Simulation summary

Calculations on Ca on Al's site next to a vacancy of O in α-Al2O3 [R-3c] (charge 0, spin 1/2, about C1 symmetry, nucleus: Al with 5 O at 1.80 to 1.97 Å, 2.91 Å from the atom with the most spin) with PBEsol on HSE06 geometries (remark: the isotropic part lacks core polarization) yield a ²⁷Al Fermi contact coupling A_iso of 93.2 MHz and a ²⁷Al anisotropic hyperfine constant b (A∥ = a + 2b) of 10.3 MHz.

Calculations on an O atom (bonded to 1 In and 2 Ga; 2.84 Å from the defect) at an O vacancy (charge 0; the missing O was bonded to 3 Ga; nearest metals Ga at 1.2 Å, Ga at 1.7 Å, Ga at 3.0 Å, Zn at 3.1 Å and Ga at 3.5 Å) in amorphous multicomponent oxide with In, Ga and Zn cations in a mole ratio of 1:4:1 with HSE06 on r2SCAN geometries (remark: such values missed their lab check; a learned potential made the glass) yield a ¹⁷O C_Q of 5.04 MHz.